Calculated properties

Within Boltzmann equation in PET-MAD, on a structure that the potential relaxed and DFT didn't, Ba₂CaSb₂ in Pnma, No. 62 (temperature: 300) is found to have a share of the lattice thermal conductivity that is tunnelling between modes at 300 K by the Boltzmann equation in a learned potential of 33.00 %, a share of the heat-carrying phonons' scattering that is by four-phonon collisions at 300 K by the Boltzmann equation in a learned potential of 15.0 %, a free path beyond which half of the heat is carried at 300 K by the Boltzmann equation in a learned potential of 5.4 nm, a lattice thermal conductivity along a at 300 K by the Boltzmann equation in a learned potential of 0.36 W/(m K), a lattice thermal conductivity along b at 300 K by the Boltzmann equation in a learned potential of 0.57 W/(m K) and a lattice thermal conductivity along c at 300 K by the Boltzmann equation in a learned potential of 0.46 W/(m K).